DFT results

DFT-r2SCAN predicts that ZrTi5Sn2 (Pmm2) has a mean interatomic distance between zirconium and its 12 nearest neighbouring atoms of 3.018 Å.
DFT-r2SCAN predicts that monoclinic Zr4Ti2Ni9 (Cm) has a mean interatomic distance between zirconium and its 12 nearest neighbouring atoms of 2.764 Å.